compound & symmetry & system & functional & remark & result \\
\hline
Ga1 Ir1 Sc1 & P$\bar{6}$2m & (10$\bar{1}$0) surface plane, 12.1 Å thick layer & TASK & - & work function 2.9 eV \\
rhombohedral Ni$_{3}$C & - & Be atom occupying a Ni lattice site, 1-in-24 replacement & r²SCAN & - & average DOS within approximately ±0.4 eV of the Fermi level 0.543 states/eV per atom \\
In3 N2 P1 & Cc & neutral antisite N on the P sublattice, 36 atoms per supercell & GGA-PBEsol & - & computed HOMO-LUMO gap 0.000 eV \\
ordered Cd$_{0.75}$Hg$_{0.25}$S$_{0.5}$Te$_{0.5}$ & P3m1 & (11$\bar{2}$0) surface plane, 10.9 Å thick layer & BEEF-vdW & doubtful: it includes the strain energy of another functional's geometry & surface formation energy 0.2 J m-2 \\
Ir1 Rh3 & Pmmm & neutral antisite Rh on the Ir sublattice, 32-site supercell, μ_Ir at the Ir-rich limit & r²SCAN & - & defect formation energy 0.1 eV \\
Hf3ZrN3 & R3m & As substituting for N (site 3 of 3), 1 in 12 & r²SCAN & - & lattice parameter a 3.259 Å; lattice parameter c 32.03 Å; doped-site bond distance d$_{avg}$, averaged over the 6 nearest neighbours 2.509 Å; change in average atomic volume 4.707 % \\
Fe1 Ni5 Pd2 & Pbam & neutral antisite Ni on the Fe sublattice, 32 atoms per supercell, pure elements as reference & HSE & doubtful: it includes the strain energy of another functional's geometry & defect formation energy 0.2 eV \\
Rh & Fm-3m & Gd substituting for Rh, 1 in 27 & GGA-PBEsol & - & lattice parameter a 3.811 Å; doped-site bond distance d$_{avg}$, averaged over the 12 nearest neighbours 2.730 Å; change in average atomic volume 2.519 % \\
α-PbO$_{2}$ & Pbcn & C atom occupying a Pb lattice site, 1-in-8 replacement & DFT-LDA & doubtful: it includes the strain energy of another functional's geometry & ΔE$_{sub}$ 3.3 eV \\
La3W2N6 & I4/mmm & - & r2SCAN+SOC & doubtful: it includes the strain energy of another functional's geometry & ΔH$_{f}$ -1.3 eV/atom \\
ordered HfS$_{0.6}$SeTe$_{0.4}$ & P3m1 & I atom occupying a Se lattice site (site 2 of 5), 1-in-15 replacement & r2SCAN+D3(BJ) & - & ΔE$_{sub}$ 0.7 eV \\
MnP-type PtSi & - & Rh atom occupying a Pt lattice site, with 25% rhodium & rev-vdW-DF2 & - & average DOS within approximately ±0.4 eV of the Fermi level 0.236 states/eV per atom \\